Computed values

With r2SCAN with HSE06 band edges, we obtain for Bi on Ga's site in CuAu-ordered GaAlAs2 in P-4m2 (an ordered alloy) a zero-phonon energy for electron capture at a centre of charge +1 of 1.03 eV, a Franck–Condon shift for electron capture at charge +1 of 0.14 eV, a ⟨ħω⟩ (e⁻ capture, initial q = +1) of 32 meV, a lower bound on the electron–phonon coupling strength (Huang–Rhys S) for electron capture at defect charge +1 of 4.4, a configuration-coordinate crossing-point barrier for electron capture by the +1 charge state of 1.35 eV and an emission bandwidth at 300 K for electron capture by a center of charge +1 of 0.22 eV.

Calculations on an interstitial Ti atom (Ti$_{i}$) in HfO$_2$ (hafnia) in Pca2$_1$ with DD-RSH-CAM (remark: a lower state may be missing; this method missed its lab check on levels) yield a zero-phonon energy for electron capture at a centre of charge +4 of 3.90 eV, a Franck–Condon shift for electron capture at charge +4 of 1.23 eV, a ⟨ħω⟩ (e⁻ capture, initial q = +4) of 74 meV, a lower bound on the electron–phonon coupling strength (Huang–Rhys S) for electron capture at defect charge +4 of 16.5, a configuration-coordinate crossing-point barrier for electron capture by the +4 charge state of 1.46 eV and a peak emission energy E$_{em}$ for electron capture at charge +4 (if radiative) of 2.68 eV.

With r2SCAN+rVV10 with HSE06 band edges, we obtain for Cd-site P (P$_{Cd}$) in wurtzite cadmium sulphide in P6$_3$mc (remark: an unsure finite-size correction) a zero-phonon energy for electron capture at a centre of charge +3 of 1.32 eV, a Franck–Condon shift for electron capture at charge +3 of 0.71 eV, a ⟨ħω⟩ (e⁻ capture, initial q = +3) of 25 meV, a lower bound on the electron–phonon coupling strength (Huang–Rhys S) for electron capture at defect charge +3 of 28.5, a configuration-coordinate crossing-point barrier for electron capture by the +3 charge state of 0.13 eV and an emission bandwidth at 300 K for electron capture by a center of charge +3 of 0.47 eV.

Calculations on N on O's site in α-Ga2O3 in R-3c with r2SCAN with HSE06 band edges (remark: this method missed its lab check on levels) yield a zero-phonon energy for electron capture at a centre of charge 0 of 2.32 eV, a Franck–Condon shift for electron capture at charge 0 of 1.12 eV, a ⟨ħω⟩ (e⁻ capture, initial q = 0) of 57 meV, a lower bound on the electron–phonon coupling strength (Huang–Rhys S) for electron capture at defect charge 0 of 19.6, a configuration-coordinate crossing-point barrier for electron capture by the 0 charge state of 0.32 eV and an emission bandwidth at 300 K for electron capture by a center of charge 0 of 0.67 eV.

Calculations on interstitial Cu in C in Fd-3m with r2SCAN with HSE06 band edges (remark: a lower state may be missing) yield a zero-phonon transition energy for hole capture by the q = 0 defect of 3.17 eV, a lattice relaxation energy for hole capture by the 0 charge state of 0.39 eV, an average phonon energy for hole capture in charge state 0 of 70 meV, a classical hole capture barrier from the configuration coordinate diagram (initial charge 0) of 4.94 eV and a FWHM at 300 K of the luminescence from hole capture by a centre of charge 0 of 0.42 eV.

Calculations on interstitial O in beta-Si3N4 in P63/m with DD-RSH-CAM (remark: a lower state may be missing; this method missed its lab check on levels) yield a zero-phonon transition energy for hole capture by the q = -2 defect of 3.47 eV, a lattice relaxation energy for hole capture by the -2 charge state of 1.65 eV, an average phonon energy for hole capture in charge state -2 of 70 meV, a lower-bound estimate of the Huang–Rhys parameter S for hole trapping in charge state -2 of 23.5, a classical hole capture barrier from the configuration coordinate diagram (initial charge -2) of 0.51 eV and an emission maximum assuming radiative hole capture by a center of charge -2 of 1.83 eV.

Calculations on Ru on B's site in Al7BN8 in Cm (an ordered alloy) with r2SCAN with HSE06 band edges yield a zero-phonon energy for electron capture at a centre of charge +1 of 2.66 eV, a Franck–Condon shift for electron capture at charge +1 of 0.74 eV, a ⟨ħω⟩ (e⁻ capture, initial q = +1) of 87 meV, a lower bound on the electron–phonon coupling strength (Huang–Rhys S) for electron capture at defect charge +1 of 8.5, a configuration-coordinate crossing-point barrier for electron capture by the +1 charge state of 1.25 eV and an emission bandwidth at 300 K for electron capture by a center of charge +1 of 0.62 eV.

With r2SCAN+rVV10 with HSE06 band edges, we obtain for an interstitial Pd atom (Pd$_{i}$) in zincblende indium phosphide (remark: a lower state may be missing) a zero-phonon energy for electron capture at a centre of charge +1 of 1.16 eV, a Franck–Condon shift for electron capture at charge +1 of 0.14 eV, a ⟨ħω⟩ (e⁻ capture, initial q = +1) of 27 meV, a lower bound on the electron–phonon coupling strength (Huang–Rhys S) for electron capture at defect charge +1 of 5.2, a configuration-coordinate crossing-point barrier for electron capture by the +1 charge state of 1.87 eV and an emission bandwidth at 300 K for electron capture by a center of charge +1 of 0.21 eV.